DFT results

Within DFT-HSE06, the (110) surface of WMoPd4 (P4/mmm) (7.7 Å film) is found to have a WF of 4.47 eV.
The (11-20) surface of V2NAs (No. 194) (4.6 Å film) was studied in DFT-r2SCAN, where its WF equals 4.51 eV.
The (010) surface of Hf5TaC6 (No. 12) (4.9 Å film) was studied in HSEsol, where its WF equals 3.56 eV.
Within DFT-HSE06, a (10-10) film of TiPdIn (about 8 Å thick) is found to have a WF of 4.83 eV.
Within DFT-r2SCAN, the (101) surface of Hf4SiP (No. 124) (10.1 Å film) is found to have a WF of 3.34 eV.
Within DFT (LDA), the (100) surface of In4PAs2Sb (I-42m) (6.1 Å film) (remark: doubtful) is found to have a WF of 5.02 eV.
The (100) surface of InGa2Sn (No. 129) (9.8 Å film) was studied in DFT-PBEsol, where its WF equals 3.94 eV.
The (11-20) surface of Pt3Ni (No. 166) (5.4 Å film) was studied in DFT-HSE06, where its WF equals 5.13 eV.
The (001) surface of Mg2Y (No. 141) (20.6 Å film) was studied in mBEEF, where its WF equals 3.03 eV.
Within DFT-PBEsol, the (001) surface of Al5S8 (No. 216) (9.8 Å film) is found to have a WF of 6.08 eV.
Within DFT-HSE06, the (10-10) surface of Hf6Si2P (No. 189) (12.4 Å film) is found to have a WF of 3.91 eV.
Within r2SCAN+rVV10, the (100) surface of FeCo5Ni2 (I4/mmm) (6.9 Å film) is found to have a WF of 4.54 eV.
The (001) surface of TiWSi4 (No. 12) (14.1 Å film) was studied in WC, where its WF equals 4.56 eV.
Within r2SCAN+SOC, the (100) surface of ZrNbSb (No. 62) (11.0 Å film) is found to have a WF of 3.02 eV.
Within DFT-r2SCAN, the (11-20) surface of η-Ti3N2 (R-3m) (4.5 Å film) is found to have a WF of 3.08 eV.
Within HSE03, a sheet of CrMn3Te8 (R-3m) (2 layers) (remark: doubtful: this k-mesh is coarse for a metal) is found to have a WF of 5.11 eV.
The (100) surface of SrRuP (No. 129) (10.0 Å film) was studied in MS1, where its WF equals 3.27 eV.
Within DFT-r2SCAN, the (110) surface of Ti2NbZn3 (No. 123) (6.0 Å film) is found to have a WF of 3.98 eV.
A (001)-oriented film of SrPtIn (about 14 Å thick (on the ordered crystal's own axes), with Cu for the outermost Pt) was studied in DFT-PBEsol, where its WF equals 3.44 eV.
Within DFT-PBEsol, the (100) surface of W6Mo (No. 139) (4.7 Å film) is found to have a WF of 4.22 eV.
The (10-10) surface of Mg3Y3AuCu2 (No. 189) (6.4 Å film) was studied in DFT-PBEsol, where its WF equals 3.04 eV.
The (111) surface of L12 Pt3Sn (4.6 Å film) was studied in DFT-r2SCAN, where its WF equals 5.12 eV.
The (100) surface of Ti5Zn2Al (No. 139) (7.9 Å film) was studied in DFT-r2SCAN, where its WF equals 3.94 eV.
The (10-10) surface of Pt3B2 (R-3c) (5.1 Å film) was studied in DFT-HSE06, where its WF equals 4.90 eV.
The (0001) surface of ScAl2Si2 (No. 164) (12.3 Å film) was studied in EV93, where its WF equals 3.83 eV.
Within DFT-r2SCAN, the (110) surface of Zr4ZnIn (No. 12) (3.6 Å film) is found to have a WF of 3.35 eV.
A nanosheet of Cu2MoBr6 (No. 148) (1 layer) was studied in PBEsol+SOC, where its WF equals 5.63 eV.
Within DFT-PBEsol, a (010)-oriented film of Ta5Sn (about 14 Å thick ({110} on the underlying cubic axes), with Nb for the outermost Ta) is found to have a WF of 4.79 eV.
Within DFT-r2SCAN, the (101) surface of LaY4Al5 (No. 123) (10.6 Å film) is found to have a WF of 3.40 eV.
Within DFT-PBEsol, the (001) surface of Co2PdNi2 (No. 139) (8.8 Å film) is found to have a WF of 4.79 eV.
Within DFT-PBEsol, a (001)-oriented film of HfTaSi (about 7 Å thick (on the ordered crystal's own axes), with Nb for the outermost Hf) is found to have a WF of 3.91 eV.
Within DFT-HSE06, a (110)-oriented film of V2Mo (about 11 Å thick, with Si for the outermost V) is found to have a WF of 4.17 eV.